Computed values

PBEsol run on Sn3Si3N8 [C2], +1.5% uniaxial strain along [001], other dimensions held finished: electron effective mass = 0.24 electron masses
PBEsol+D3 run on InSnO3 [P-31m] finished: electron effective mass = 0.19 electron masses
rVV10 run on C3H6O [P21/c], pressure: 3 GPa (remark: doubtful) finished: electron effective mass = 2.89 electron masses
LAK run on MgSc2Se4 [I-4] finished: electron effective mass = 1.34 electron masses
HISS run on C4H5N3O5 [P-1], pressure: 1 GPa finished: electron effective mass = 3.73 electron masses
LDA run on Ca5Te4Se [C2/m] (remark: doubtful) finished: electron effective mass = 0.34 electron masses
HLE16 run on Zr3Pd4Sb4 [I-42m] finished: electron effective mass = 0.44 electron masses
HSE06 run on lutetium orthoniobate (LuNbO4) [I41/a], fixed LuBiO4 cell finished: electron effective mass = 2.01 electron masses
SCAN run on Co4P4Se3S [R3] finished: electron effective mass = 2.91 electron masses
PBEsol run on monoclinic AgCNS, -0.5% isotropic strain within the (100) plane finished: electron effective mass = 0.58 electron masses
r2SCAN run on Al5P2AsSb2 [I-4m2] finished: electron effective mass = 0.34 electron masses
PBEsol run on FrAg3S2 [P-3m1] (remark: doubtful) finished: electron effective mass = 0.44 electron masses